DFT results

The reaction WF6 → WF5* + F* at a full inhibitor layer of bis(dimethylamino)dimethylsilane (bound by SiMe2(NMe2)2 → SiC4H12N* + C2H6N*; 1.3 per nm²) on pristine W(110) (in-plane cell area 1.48 nm²) was studied in r2SCAN+rVV10 (remark: not checked against measurements; the inhibitors move aside, over an unknown barrier; the top may be a constrained point on the way into the layer), where its transition-state energy relative to the separated reactants equals 0.27 eV and its transition-state energy difference between the inhibited and uninhibited surfaces (inhibited − uninhibited, each at its best site) equals 2.37 eV.
The reaction [C4H9O3P]H* + HfCl4 → [C4H9O3P]HfCl3* + HCl at a full inhibitor layer of butylphosphonic acid (bound by BuPO3H2 + OH* → PC4H10O3* + H2O; 1.4 per nm²) on amorphous WO3 with 4.1 OH per nm² (a model of tungsten's native oxide) (1.46 nm² cell, gas at 10 Pa) was studied in transition-state theory on r2SCAN+rVV10 (remark: not checked against measurements; an unconfirmed saddle; one patch of a glass that a learned potential made; with estimated vibrations), where its Arrhenius activation energy of the surface reaction starting from the adsorbed state at 250 °C equals 0.42 eV, its log₁₀ of the Arrhenius prefactor for the surface reaction starting from the adsorbed state, in s⁻¹, at 250 °C equals 13.0, its log10 of the forward rate constant from the adsorbed state (s⁻¹) at 250 °C equals 8.9 and its log10 of the reactive sticking probability at 250 °C equals 0.0.